{"compound": "amorphous GaZnO_x (Ga/Zn = 2/1)", "system": "Ga atom (neighbours O at 1.81, 1.82, 1.84 and 1.87 Å; nearest metal Ga at 3.04 Å; 6.08 Å from the defect) at an O vacancy holding one H (charge 0; as H on metal; the missing O was bonded to 3 Ga; nearest metals Ga at 1.5 Å, Ga at 2.0 Å, Ga at 2.7 Å, Zn at 2.8 Å and Zn at 3.4 Å)", "method": "HSE06 on r2SCAN geometries", "remark": "a learned potential made the glass; this form is never the stable one in HSE06", "s contribution to the local spin moment in the PAW sphere [electrons]": 0.004, "p spin population ρp inside the atom's PAW sphere [electrons]": 0.004, "d contribution to the atomic spin moment inside the PAW sphere [electrons]": 0.001}
{"compound": "amorphous InGaO_x (In/Ga = 1/5)", "system": "Ga atom (neighbours O at 1.88, 1.89, 1.93 and 1.94 Å; H at 1.96 Å; nearest metal Ga at 2.93 Å; 1.96 Å from the defect) at an O vacancy holding two H (charge +1; as H2; the missing O was bonded to 3 Ga; nearest metals Ga at 2.2 Å, Ga at 2.2 Å, Ga at 2.5 Å, In at 3.5 Å and Ga at 3.7 Å)", "method": "r2SCAN meta-GGA", "remark": "a learned potential made the glass; it may ionize in a larger cell; this form is never the stable one in HSE06", "s contribution to the local spin moment in the PAW sphere [electrons]": 0.047, "p spin population ρp inside the atom's PAW sphere [electrons]": 0.045, "d contribution to the atomic spin moment inside the PAW sphere [electrons]": 0.015}